First-principles data

tungsten (W) in Pm-3n, #223, vacancy-assisted Pd migration, on the W sublattice, in a pair with one W vacancy | PBEsol on r²SCAN geometries (remark: not checked against measurements) | migration barrier (in all three dimensions) 3.21 eV | top of the highest hop in which the guest moves (above the lowest guest-vacancy pair) 2.46 eV | solute-vacancy binding energy (positive if they attract) 0.28 eV